Simulation summary

compound & case & functional & remark & result \\
\hline
aqueous cleavage of the Si-As bond of SiH2(OH)-AsH2 (a cluster model of arsenic-doped silicon) by HF with H3O⁺ & associative reaction path, 1 M etchant as a preformed complex, 3 added explicit waters & LC-ωPBE-D3(BJ)/SMD//B3LYP-D4 & this method missed its lab check; the change with temperature is unreliable & common logarithm of the transition-state theory (TST) rate per bond per second with 1 molar pre-associated etchant at 80 °C 3.7 \\
cleavage of the Si–N bond by H$_{3}$PO$_{4}$ in water for the SiF$_{3}$-N(CH$_{3}$)SiH$_{3}$ cluster model of SiCN & associative pathway, 3 additional explicit waters, etchant concentration 1 mol/L & r2SCAN-D4/SMD//B3LYP-D4 & this method missed its lab check; the change with temperature is unreliable; rough, as its top isn't a saddle; ωB97M-V's Si-N barriers are far below those from measured etch rates & log10(k$_{Eyring}$/s⁻¹) per bond at 80 °C with 1 mol/L etchant 6.2; log10(k$_{Eyring}$/s⁻¹) per bond at 160 °C with 1 mol/L etchant 5.6 \\
cleavage of the V–O bond by HCl in water for the VO(OH)$_{2}$-OVO(OH)$_{2}$ cluster model of V$_{2}$O$_{5}$ & pathway with the new ligand coordinating to the metal first, 3 additional explicit waters, preformed etchant complex at 1 mol/L & LC-ωPBE-D3(BJ)/SMD//B3LYP-D4 & this method missed its lab check; the metal has fewer neighbors than in many solids, so may react far more easily than its film; the metal may hold too few waters; ωB97M-V's barriers on metals are below measured ones; forms with a further bridge, which can be much lower, were left out & common logarithm of the transition-state theory (TST) rate per bond per second with 1 molar pre-associated etchant at 25 °C 4.0 \\
aqueous cleavage of the Si-C bond of Si(OH)F2-CH2SiH3 (a cluster model of SiC or SiCO) by OH⁻ with N(CH3)4⁺ & associative reaction path, 1 M etchant as a preformed complex, 3 added explicit waters & LC-ωPBE-D3(BJ)/SMD//B3LYP-D4 & this method missed its lab check; the change with temperature is unreliable & common logarithm of the transition-state theory (TST) rate per bond per second with 1 molar pre-associated etchant at 80 °C -6.9 \\
aqueous Si-Si cleavage reaction between HF and the SiH$_{2}$(SiH$_{3}$)-SiH$_{3}$ cluster model of silicon & associative pathway, 2 additional explicit waters, etchant concentration 1 mol/L & LC-ωPBE-D3(BJ)/SMD//B3LYP-D4 & this method missed its lab check; the change with temperature is unreliable & log10(k$_{Eyring}$/s⁻¹) per bond at 80 °C with 1 mol/L etchant -7.8 \\
the aqueous cleavage of the Si-N bond of Si(OH)3-NHSi(CH3)3 (a cluster model of SiCN) by water (helped by H3PO4) & 3 further explicit waters, etchant at 1 mol/L, associative path & LC-ωPBE-D3(BJ)/SMD//B3LYP-D4 & this method missed its lab check; the change with temperature is unreliable; ωB97M-V's Si-N barriers are far below those from measured etch rates & log10(k$_{Eyring}$/s⁻¹) per bond at 80 °C with 1 mol/L etchant 6.2; log10(k$_{Eyring}$/s⁻¹) per bond at 160 °C with 1 mol/L etchant 5.4 \\
the aqueous cleavage of the Si-N bond of SiF3-N(CH3)2 (a cluster model of SiCN) by water (helped by H3PO4) & 3 further explicit waters, etchant at 1 mol/L, associative path & LC-ωPBE-D3(BJ)/SMD//B3LYP-D4 & this method missed its lab check; the change with temperature is unreliable; rough, as its top isn't a saddle; ωB97M-V's Si-N barriers are far below those from measured etch rates & log10(k$_{Eyring}$/s⁻¹) per bond at 80 °C with 1 mol/L etchant 3.3; log10(k$_{Eyring}$/s⁻¹) per bond at 160 °C with 1 mol/L etchant 5.5 \\
cleavage of the Si–O bond by H$_{3}$PO$_{4}$ in water for the Si(OH)F$_{2}$-OSiH$_{3}$ cluster model of SiO$_{2}$ & associative pathway, 3 additional explicit waters, etchant concentration 1 mol/L & ωB97M-V/C-PCM//B3LYP-D4 & this method missed its lab check; the change with temperature is unreliable & log10(k$_{Eyring}$/s⁻¹) per bond at 80 °C with 1 mol/L etchant 3.5 \\
hydrolytic Zr–N bond cleavage with H$_{3}$O⁺ in acidic aqueous solution (oxidised zirconium nitride surface modelled as a ZrF$_{3}$-NHZr(OH)$_{3}$ cluster) & with 3 extra water molecules treated explicitly, 1 mol L⁻¹ etchant, via hydrolysis & ωB97M-V/C-PCM//B3LYP-D4 & this method missed its lab check; the change with temperature is unreliable; the metal has fewer neighbors than in many solids, so may react far more easily than its film; the metal may hold too few waters; ωB97M-V's barriers on metals are below measured ones; forms with a further bridge, which can be much lower, were left out & log10(k$_{Eyring}$/s⁻¹) per bond at 80 °C with 1 mol/L etchant 1.6; log10(k$_{Eyring}$/s⁻¹) per bond at 160 °C with 1 mol/L etchant 3.7 \\
the aqueous oxidation of the Si-H bond of SiH(SiH3)2-H (a cluster model of silicon) by H2O2 & 2 further explicit waters, etchant at 1 mol/L, multistep oxidation & ωB97M-V/C-PCM//B3LYP-D4 & this method missed its lab check; the change with temperature is unreliable & log10(k$_{Eyring}$/s⁻¹) per bond at 80 °C with 1 mol/L etchant -9.9 \\
oxidation of the Si-Si bond in the SiH$_{3}$-SiH$_{3}$ cluster (a model for silicon) by the HO$_{2}$⁻ anion in aqueous medium & explicit solvation by 4 extra waters, 1 molar etchant, oxidation in more than one elementary step & r2SCAN-D4/SMD//B3LYP-D4 & this method missed its lab check; the change with temperature is unreliable & log10(k$_{Eyring}$/s⁻¹) per bond at 80 °C with 1 mol/L etchant 6.8 \\
aqueous OH⁻ cleavage of the Si-Sb bond of the SiF$_{3}$-SbH$_{2}$ cluster, a model of antimony-doped silicon & associative pathway, 3 additional explicit waters, etchant concentration 1 mol/L & ωB97M-V/C-PCM//B3LYP-D4 & this method missed its lab check; the change with temperature is unreliable & log10(k$_{Eyring}$/s⁻¹) per bond at 80 °C with 1 mol/L etchant 5.0 \\